Computed values

According to r²SCAN, Y3RhIn3Sn2 [#189] has a N(EF) with SOC of 0.27 per eV per atom.